Simulation summary

intermetallic Ca$_{2}$GaBi$_{4}$ [I4/mmm, tetragonal]
functional: r2SCAN+rVV10
ρ × λ (worst axis): 49.1 ×10⁻¹⁶ Ω m²

SrCaRuO$_{4}$ (strontium calcium ruthenium oxide) [I4mm, tetragonal]
functional: r²SCAN
ρ × λ (worst axis): 293 ×10⁻¹⁶ Ω m²
degree of transport spin polarisation: -100 %

La6Ge2AsTe3 [C2/m]
functional: r2SCAN+rVV10
ρ × λ (worst axis): 51.7 ×10⁻¹⁶ Ω m²

intermetallic TiNbIn [C2/m, monoclinic]
functional: r²SCAN
ρ × λ (worst axis): 29.4 ×10⁻¹⁶ Ω m²

Y$_{3}$BiS$_{2}$ (yttrium bismuth sulfide) [P-3m1, trigonal]
functional: r²SCAN
ρ × λ (worst axis): 52.0 ×10⁻¹⁶ Ω m²

intermetallic Mg$_{3}$RhAg$_{2}$ [P4/mmm, tetragonal]
functional: r²SCAN
ρ × λ (worst axis): 12.7 ×10⁻¹⁶ Ω m²

intermetallic ScCu$_{8}$Zn$_{4}$ [I4/mmm, tetragonal]
functional: r²SCAN
ρ × λ (worst axis): 12.7 ×10⁻¹⁶ Ω m²

LiCeSbO [P4/nmm, tetragonal]
functional: r²SCAN
ρ × λ (worst axis): 398 ×10⁻¹⁶ Ω m²

intermetallic BaZn$_{2}$Sn$_{2}$ [I4/mmm, tetragonal]
functional: r²SCAN
ρ × λ (worst axis): 46.6 ×10⁻¹⁶ Ω m²

BaCa$_{2}$Al$_{2}$Ge$_{2}$ (barium calcium aluminum germanide) [Immm, orthorhombic]
functional: r²SCAN
ρ × λ (worst axis): 281 ×10⁻¹⁶ Ω m²

intermetallic LaIn$_{3}$Bi$_{2}$ [C2/c, monoclinic]
functional: r2SCAN+rVV10
ρ × λ (worst axis): 26.5 ×10⁻¹⁶ Ω m²

LaRhIrGe2 [I-4m2]
functional: r²SCAN
ρ × λ (worst axis): 29.9 ×10⁻¹⁶ Ω m²

La2AgAl3 [Cm]
functional: r²SCAN
ρ × λ (worst axis): 53.9 ×10⁻¹⁶ Ω m²

La4AsN2 [Cmcm]
functional: r²SCAN
ρ × λ (worst axis): 56.4 ×10⁻¹⁶ Ω m²
degree of transport spin polarisation: -30 %

intermetallic CaIn$_{3}$Ga [C2/m, monoclinic]
functional: r²SCAN
ρ × λ (worst axis): 33.1 ×10⁻¹⁶ Ω m²

TbIrSi$_{3}$ (terbium iridium silicide) [I4mm, tetragonal]
functional: r²SCAN
ρ × λ (worst axis): 20.7 ×10⁻¹⁶ Ω m²

intermetallic SrRuGa$_{2}$ [R-3m, rhombohedral]
functional: r²SCAN
ρ × λ (worst axis): 140 ×10⁻¹⁶ Ω m²

intermetallic Cu$_{5}$Au$_{2}$Zn$_{2}$ [C2, monoclinic]
functional: r²SCAN
ρ × λ (worst axis): 11.7 ×10⁻¹⁶ Ω m²

Y2Pt6CuB [R-3m]
functional: r²SCAN
ρ × λ (worst axis): 27.8 ×10⁻¹⁶ Ω m²

intermetallic La$_{5}$Rh$_{2}$Ga$_{5}$ [C2/m, monoclinic]
functional: r²SCAN
ρ × λ (worst axis): 29.9 ×10⁻¹⁶ Ω m²

intermetallic Ca$_{3}$Pd$_{3}$Cu [Cmcm, orthorhombic]
functional: r²SCAN
ρ × λ (worst axis): 22.5 ×10⁻¹⁶ Ω m²

intermetallic PtCu$_{5}$Al$_{2}$ [Pbam, orthorhombic]
functional: r²SCAN
ρ × λ (worst axis): 11.2 ×10⁻¹⁶ Ω m²

intermetallic Nb$_{6}$CrGa$_{2}$ [P-62m, hexagonal]
functional: r²SCAN
ρ × λ (worst axis): 25.8 ×10⁻¹⁶ Ω m²

intermetallic CaLa$_{3}$Ga$_{2}$ [Pmc2$_{1}$, orthorhombic]
functional: r²SCAN
ρ × λ (worst axis): 45.1 ×10⁻¹⁶ Ω m²
degree of transport spin polarisation: 24 %